We ran DD-RSH-CAM on monoclinic K$_{2}$LaYO$_{4}$ in P2/m, No. 10 and found that its calculated bandgap energy is 6.84 eV.
When Hf3In in Pm-3n (at 6 GPa) is calculated with hybrid DFT (HSE06), the calculated bandgap energy is 0.00 eV.
We ran TM on trigonal TaNb$_{3}$RuN$_{5}$ in P3m1, No. 156 and found that its calculated bandgap energy is 0.00 eV.
When rhombohedral perovskite LaAlO$_{3}$ (+2.25% shear, axes [1$\bar{1}$00] and [11$\bar{2}$0]) is calculated with r2SCAN+SOC, the calculated bandgap energy is 4.16 eV. In experiments on unstrained LaAlO3 (perovskite, R-3c), the band gap is 5.6 eV.
We ran DFT-PBEsol on hexagonal RuNi$_{2}$Cu in P$\bar{6}$m2, No. 187 (ε_[1$\bar{1}$00] = -0.75%, uniaxial) and found that its calculated bandgap energy is 0.00 eV.
When monoclinic Zr$_{4}$Se$_{3}$S$_{5}$ in Cm, No. 8 is calculated with rVV10, the calculated bandgap energy is 0.47 eV.
When tetragonal VZrCN in P4/nmm, No. 129 is calculated with hybrid DFT (HSE06), the calculated bandgap energy is 0.00 eV.
When tetragonal Li$_{2}$MgGeTe$_{4}$ in I$\bar{4}$, No. 82 ((001) biaxial strain, ε = +1%) is calculated with HLE17, the calculated bandgap energy is 1.52 eV.
When monoclinic MoAs$_{2}$ in C2/m, No. 12 (starting from the C2 structure) is calculated with MS0, the calculated bandgap energy is 0.00 eV. Experimentally, MoAs2 (C2/m) has a band gap of 0 eV (a metal, no gap).
We ran hybrid DFT (HSE06) on TaNbCN in P63mc and found that its calculated bandgap energy is 0.00 eV.
We ran r2SCAN+D3(BJ) on SiF4 in I-43m and found that its calculated bandgap energy is 8.89 eV.
We ran HISS on trigonal Ca$_{3}$EuSn$_{8}$ in P$\bar{3}$m1, No. 164 and found that its calculated bandgap energy is 0.00 eV.
We ran hybrid DFT (HSE06) on Al3P2Sb in P3m1 and found that its calculated bandgap energy is 0.87 eV.
When ZrIrZnIn in F-43m (+2% uniaxial strain along [110]) is calculated with WC, the calculated bandgap energy is 0.00 eV.
When cubic ScIrAg$_{6}$ in Fm$\bar{3}$m, No. 225 is calculated with PBEsol+SOC, the calculated bandgap energy is 0.00 eV.
When L11 PtCu (+4.5% (11$\bar{2}$0) biaxial strain, out-of-plane dimension fixed) is calculated with LDA (VWN), the calculated bandgap energy is 0.00 eV.
We ran PBE0 on CdMg2O8Ti2Zn in Imm2 and found that its calculated bandgap energy is 4.71 eV.
When tetragonal Mg$_{3}$Hg$_{3}$Zn$_{2}$O$_{8}$ in P4mm, No. 99 (in the Mg$_{3}$Cd$_{3}$Zn$_{2}$O$_{8}$ lattice) is calculated with DFT-PBEsol, the calculated bandgap energy is 0.00 eV.
We ran hybrid DFT (HSE06) on orthorhombic CaNiZn in Imma, No. 74 (in the CaNiAu lattice) and found that its calculated bandgap energy is 0.00 eV.
When monoclinic YAgS$_{2}$ in P2/m, No. 10 is calculated with GW (G0W0@HSE06), the calculated bandgap energy is 3.42 eV.
When rhombohedral HfSe$_{2}$ in R$\bar{3}$m, No. 166 ((0001) biaxial strain, ε = +3%) is calculated with HSE06+D3 (remark: doubtful: two programs disagree under rev-vdW-DF2), the calculated bandgap energy is 1.41 eV. As measured, HfSe2 (P-3m1) has a band gap of 1.13 eV (n-type).
When trigonal Hf$_{3}$ZrSe$_{8}$ in P$\bar{3}$m1, No. 164 (P = 4 GPa) is calculated with PBE0-1/3, the calculated bandgap energy is 1.58 eV.
When cubic NaScRuH$_{6}$ in F$\bar{4}$3m, No. 216 (in the NaYRuH$_{6}$ lattice) is calculated with DFT (r2SCAN), the calculated bandgap energy is 2.63 eV.
We ran PBEsol+SOC on tetragonal Mn$_{4}$BC in I422, No. 97 and found that its calculated bandgap energy is 0.00 eV.
We ran HISS on LiLa2NbO6 in P21/c (-1% biaxial strain in the (001) plane) and found that its calculated bandgap energy is 5.91 eV.
When tetragonal SrCa$_{3}$Zn$_{2}$ in P4mm, No. 99 is calculated with hybrid DFT (HSE06), the calculated bandgap energy is 0.00 eV.
We ran hybrid DFT (HSE06) on tetragonal Ag$_{2}$CdSiSe$_{4}$ in I$\bar{4}$2m, No. 121 (ε_[001] = +0.5%, uniaxial) and found that its calculated bandgap energy is 1.34 eV.
When orthorhombic HfZrIr$_{4}$Ga$_{2}$ in Cmmm, No. 65 is calculated with hybrid DFT (HSE06), the calculated bandgap energy is 0.00 eV.
When orthorhombic InAlBSb$_{3}$ in Pmn2$_{1}$, No. 31 is calculated with DFT-PBEsol, the calculated bandgap energy is 0.00 eV.
We ran mTASK on chalcopyrite MgSiP$_{2}$ and found that its calculated bandgap energy is 2.49 eV. Measurements on it find a band gap of 2.03 eV (chalcopyrite).
We ran hybrid DFT (HSE06) on SnSi3 in Imm2 and found that its calculated bandgap energy is 0.69 eV.
We ran hybrid DFT (HSE06) on cubic LiPd$_{2}$Sn in Fm$\bar{3}$m, No. 225 (in the ZrPd$_{2}$Sn lattice) and found that its calculated bandgap energy is 0.00 eV.